First-principles data

diamond cubic Si in Fd-3m, Pt on Si's site, charge +1, 1 unpaired electron, no free-carrier scattering, 1e20 defects/cm³ by HSE06 (partly with r2SCAN force constants) + T-matrix and Boltzmann transport (remark: the same calculation in r2SCAN missed its lab check on dopants that give free carriers; leaves out scattering by the defect's spin or reorientation; rough, as its electronic state depends on the k-points) → lattice thermal conductivity at 300 K (with only the defect's mass change) 61.5 W/(m K), lattice thermal conductivity at 300 K (with only the defect's force-constant change) 56.5 W/(m K)
bare W(110), reaction HfCp(NMe2)3 → Hf(C5H5)(NMe2)2* + NMe2* (HfCp(NMe2)3 = (cyclopentadienyl)tris(dimethylamido)hafnium) at a full inhibitor layer of methanethiol (bound by MeSH → CH3S* + ½ H2; 8.1 per nm²), 1.48 nm² cell, gas at 10 Pa by transition-state theory on optB88-vdW//r2SCAN+rVV10 (remark: not checked against measurements; a surface atom is drawn up, over an unknown barrier; from a constrained structure, not a true saddle; with estimated vibrations) → log10 of the rate constant of the reaction from the adsorbed state in s⁻¹ (250 °C) -47.0
monoclinic (P21/c) ZrO2 with Y on 12.5% of the cation sites, Ti on 6.25% of the cation sites and compensating vacancies on 3.12% of the O sites, stress-free, one quasi-random Zr26Y4Ti2O62 cell by r2SCAN+rVV10 (remark: not checked against measurements) → Hill bulk modulus 150 GPa, Hill shear modulus 83 GPa
Mo in Im-3m, free-standing (110) nanofilm (thickness 2.9 nm), 13 monolayers, 300 K, transport along [001] by PBEsol + non-self-consistent spin-orbit coupling on rescaled r2SCAN geometries (remark: not checked against measurements) → ballistic conductance per width 48.7 G₀/nm, ballistic conductance per cross-sectional area 1.31 ×10¹⁵ S/m², ratio to the bulk's ballistic conductance per area 1.01, ratio to the bulk's conductivity (at the same constant relaxation time) 0.905
HF adsorbed on the Si-terminated CoSi2(111) surface by r2SCAN+rVV10//rev-vdW-DF2 (remark: the same calculation in rev-vdW-DF2 missed its lab check) → adsorption energy (negative if bound) -0.23 eV
a-Ta2O5 with 4.7 surface OH sites per nm², band of the bend of OH bonded to two Ta (the lower in wavenumber of 2 such; one mode per cell), A_cell = 1.3 nm² by PBEsol (remark: such values missed their lab check in r2SCAN+rVV10; one small patch, and a learned potential made the glass) → harmonic wavenumber 777 cm-1
N_O in low-density a-InGaZnO4 (5.53 g/cm³), oxygen site, nearest neighbors in the defect-free cell: Ga 1.83 Å, Zn 1.98 Å, In 2.16 Å, Zn 2.49 Å by HISS (remark: a learned potential made the glass; not checked against measurements, and a related check on crystals missed; one site in one model) → reaction energy of filling the O vacancy (negative if favourable) (from ½N2, charge 0 when empty and -1 when filled, Fermi level at the conduction band minimum) -0.47 eV, reaction energy of filling the O vacancy (negative if favourable) (from ½N2, charge +2 when empty and -1 when filled, Fermi level at the conduction band minimum) -2.03 eV
SiO2 on (001) silicon (model 4), Si atom (bonded to 4 O at 1.53 to 1.69 Å; 1.5 Å from the defect's centre; 8.0 Å into the amorphous SiO2 from the interface) at an O dangling bond (backed by one Si) (charge -1; 7.5 Å into the amorphous SiO2 from the interface) in a stack by HSE06 (remark: one small model of the interface) → intrinsic-atomic-orbital (IAO) charge of Si (ground state) 1.71 e
substitutional point defect Cl_N in an unsupported h-BN monolayer by rev-vdW-DF2 (remark: such values missed their lab check) → transition level above valence band (+2/+1) -0.89 eV, transition level relative to the vacuum level (+2/+1) -6.86 eV, transition level above valence band (+1/0) -0.55 eV, transition level relative to the vacuum level (+1/0) -6.52 eV, transition level above valence band (0/-1) 4.45 eV, transition level relative to the vacuum level (0/-1) -1.52 eV
GeO2 in non-crystalline form, reaction Ge-O + H2O → Ge-OH + H-O of one molecule with one Ge-O bond, at a typical Ge–O–Ge linkage of 126°, breaking bond 1.76 Å, target Ge bonded to 4 O, leaving O to 2 Ge by PBE0-D3(BJ) on r2SCAN+rVV10 geometries (remark: not checked against measurements; a learned potential made the glass; other bonds change too) → energy of the molecule beside the bond before it reacts (relative to the free gas and the empty glass) -0.51 eV
α-SnO in P4/nmm, interstitial H, charge +1, atom: Sn with 3 O at 2.12 to 2.19 Å, 4.1 Å from the defect by HSE06 ΔSCF on r2SCAN geometries (remark: such values missed their lab check, which had only other elements) → core-level Sn 3d binding-energy shift (relative to the perfect crystal) 0.28 eV
first transition state in the aqueous oxidation of the Si-Si bond of Si(SiH3)2(OH)-SiH3 (a cluster model of silicon) by HO2⁻, 1 further explicit water, etchant at 1 mol/L, multistep oxidation; at this point: Si-O forms by B3LYP-D4/C-PCM → Si-Si distance (bond to the leaving group) 2.346 Å, magnitude of the imaginary frequency 47 cm-1, Si-O distance (forming bond) 2.490 Å, angle between the forming bond and the bond to the leaving group 75 degrees
a-SiO2 slab with 4.1 surface OH per nm², dimethylbis(methylcyclopentadienyl)hafnium adsorbed on a full inhibitor layer of (dimethylamino)trimethylsilane (bound by SiMe3(NMe2) + H* → SiC3H9* + C2H7N; 2.8 per nm²), less one molecule per cell,, lateral cell area 1.45 nm², under 10 Pa of gas by transition-state theory on r2SCAN+rVV10 (remark: not checked against measurements; one patch of a glass that a learned potential made; the slab has a lower form; with estimated vibrations) → log10 of the equilibrium fractional coverage by the intact molecule, ignoring reactions (250 °C) -7.3
addition reaction RuO4 + BH3 → RuH(O)3(BH2O) in the gas phase by ωB97M-V//ωB97X-D3(BJ) (ωB97X-V for some structures) (remark: not checked against measurements; DFT didn't confirm the whole path; spin-contaminated; a lower saddle may exist) → transition-state enthalpy at 298 K (relative to the separated reactants, singlet path, step 2 of 2) -34.2 kJ/mol
one Nb atom on freestanding graphene with a single C vacancy surrounded by 3 substitutional N atoms in place of its rim atoms by HSE06+rVV10 on r2SCAN+rVV10 geometries (remark: the same calculation in r2SCAN+rVV10 missed its lab check) → binding energy (at its deepest site, against the free atom, positive if bound) 5.81 eV, energy relative to an adatom on the pristine sheet (at its deepest site) -4.61 eV
(001) SrTiO3/LaAlO3 perovskite SL, cation planes per layer: 3 and 1 alternating, stress: 0, space group: P4bm, axes: pseudocubic, a ≤ b by r2SCAN+rVV10 (remark: not checked against measurements) → lattice constant a 3.859 Å, lattice constant b 3.859 Å, lattice constant c 3.891 Å, volume per formula unit 57.95 Å³, mean bond angle at the anions that join octahedra 172.1 degrees
abstraction reaction RhCl3 + CH3 → RhCl2 + CH3Cl in the gas phase by ωB97X-D3(BJ) (remark: a ground state's spin is unsure) → reaction entropy at 298 K and 1 bar -3.9 J/(mol K), zero-point contribution to the reaction enthalpy 17.9 kJ/mol
the reaction CHC* → C2* + H* on Ni/Si-terminated NiSi(111) by r2SCAN+rVV10//rev-vdW-DF2 (remark: the same calculation in rev-vdW-DF2 missed its lab check; the surface itself rearranges) → activation barrier from the adsorbed reactant 0.91 eV
gaseous Si(OEt)4, name: tetraethoxysilane (TEOS) by ωB97M-V//ωB97X-D3(BJ) (remark: not checked against measurements) → vertical ionization energy 10.04 eV, adiabatic ionization energy 9.30 eV
pre-reactive complex for gas-phase ligand exchange between IrF6 and SiH3N(CH3)2 to give Ir(N(CH3)2)F5 and SiH3F, spin multiplicity 4 by ωB97M-V//ωB97X-D3(BJ) (remark: not checked against measurements; strong spin-orbit coupling is left out) → enthalpy at 298 K relative to the separated reactants -151.4 kJ/mol
one Se atom on free-standing monolayer h-BN with a divacancy by RPBE-D3(0) on r2SCAN+rVV10 geometries (remark: barely checked against measurements) → binding energy (at its deepest site, against the free atom, positive if bound) 5.17 eV, energy relative to an adatom on the pristine sheet (at its deepest site) -4.76 eV
O2Zr in Pca2_1, Cr atom occupying a Zr lattice site by HSE06 (remark: this method missed its lab check on levels) → zero phonon line (electron capture at charge 0) 3.85 eV, relaxation energy (electron capture at charge 0) 1.36 eV, mean phonon energy (electron capture at charge 0) 75 meV, lower bound on the Huang Rhys factor (electron capture at charge 0) 18.2, classical barrier to nonradiative capture (electron capture at charge 0) 1.14 eV, emission peak if radiative (electron capture at charge 0) 2.49 eV
bare (111) face of copper, reaction RuO4 → RuO3* + O* at a full inhibitor layer of ethanol (bound by EtOH → C2H5O* + ½ H2; 4.7 per nm²), lateral cell area 1.48 nm², under 10 Pa of gas by transition-state theory on rev-vdW-DF2//r2SCAN+rVV10 (remark: not checked against measurements; from a constrained structure, not a true saddle; the inhibitors move aside, over an unknown barrier; the product can fall back, so it assumes a further step that takes 1 s; with estimated vibrations) → log10 of the net rate per site in s⁻¹, ignoring competing reactions (150 °C) -2.7, log10 of the net rate per site in s⁻¹, ignoring competing reactions (250 °C) -2.0, log10 of the net rate per site in s⁻¹, ignoring competing reactions (350 °C) -1.6
wurtzite AlN with Be on 12.5% of the cation sites and Si on 12.5% of the cation sites, stress-free, one quasi-random Al36Be6Si6N48 cell by HSE06 (remark: not checked against measurements) → lattice constant a 3.053 Å, lattice constant c 4.894 Å
amorphous 1:1:4 indium-gallium-zinc oxide, Zn atom (neighbours O at 1.94, 1.94 and 1.95 Å; H at 1.72 Å; nearest metal Zn at 3.00 Å; 1.72 Å from the defect) at interstitial H (charge 0; as H on metal; nearest metals Zn at 1.7 Å, Zn at 1.8 Å, Ga at 3.1 Å, Ga at 3.2 Å and Zn at 3.7 Å) by HSE06 on r2SCAN geometries (remark: a learned potential made the glass; the structure isn't a minimum in HSE06; the isotropic part lacks core polarization; this form is never the stable one in HSE06) → isotropic ⁶⁷Zn hyperfine coupling 9.4 MHz, principal ⁶⁷Zn hyperfine value (smallest in size) 1.9 MHz, principal ⁶⁷Zn hyperfine value (middle in size) -3.5 MHz, principal ⁶⁷Zn hyperfine value (largest in size) 29.6 MHz
gaseous GaMe(vinyl)⁻, singlet, anion of: methyl(vinyl)gallium by ωB97X-D3(BJ) → Hirshfeld charge on the Ga atom -0.17 e, Hirshfeld charge on the methyl ligand -0.39 e, Hirshfeld charge on the vinyl ligand -0.44 e
fcc Rh [111]-tilt asymmetric GB (-9 16 -7)/(-1 1 0) (25.9°) by PBEsol (remark: not checked against measurements) → grain boundary energy 1.82 J/m²
(Na, In)-codoped w-ZnO with Na on 4.17% and In on 4.17% of cation sites, cell and ions relaxed to zero stress, one Zn44Na2In2O48 SQS cell, single ferroelectric domain by r²SCAN (remark: not checked against measurements) → piezoelectric constant e33 1.35 C/m², piezoelectric constant e31 -0.63 C/m², piezoelectric constant e15 -0.49 C/m², piezoelectric constant e31,f of a clamped film -1.37 C/m²
isolated neutral Kr–Kr diatomic system, energetically most favorable electronic state identified by scalar-relativistic r2SCAN → highest occupied orbital energy (1.3 Å apart) -2.57 eV, highest occupied orbital energy (1.4 Å apart) -2.49 eV, highest occupied orbital energy (1.5 Å apart) -2.62 eV, highest occupied orbital energy (1.6 Å apart) -2.06 eV, highest occupied orbital energy (1.8 Å apart) -3.05 eV, highest occupied orbital energy (2 Å apart) -4.46 eV
GaN (P63mc) at a doping level of 1.2×10²¹ cm⁻³ (2.78% substitution of N by Se), periodically doped with neutral impurities, r2SCAN cell parameters from before doping by r²SCAN (remark: not checked against measurements) → change from spin-orbit coupling in the Fermi level's depth in the band (undoped host with as many electrons in rigid bands) 0.000 eV
otherwise H-covered Si(001) with a (2×1) reconstruction, reaction PH2* + H* → PH* + H2(g) (elimination from an adsorbed fragment; the group's H leaves with the other site's H) at the two atoms of one dimer (Ge-PH2 and Ge-H), lateral cell area of 2.36 nm² by r2SCAN+rVV10 → zero-point correction to the activation barrier -0.12 eV
Ru(0001), with a quarter layer of O in hcp hollows (2×2) versus methylated amorphous SiO2 (a model of SiOCH), with 2.8 Si-CH3 and 1.4 OH per nm², initial uptake of bis(ethylcyclopentadienyl)ruthenium with no inhibitor, precursor at 10 Pa by transition-state theory on optB88-vdW//r2SCAN+rVV10 (no better than guessing on published processes) (remark: r2SCAN+rVV10 missed its lab check on sticking probabilities; first steps on ideal surfaces, not a film's selectivity; one patch of a glass that a learned potential made; the slab may have a lower form; this approach missed its lab check on selectivity; uptake on O-covered Ru may be too high; uptake on SiOCH may be too high) → log10 of the uptake rate on O-covered Ru over that on SiOCH (250 °C) 14.7, log10 of the uptake rate on O-covered Ru over that on SiOCH (350 °C) 12.4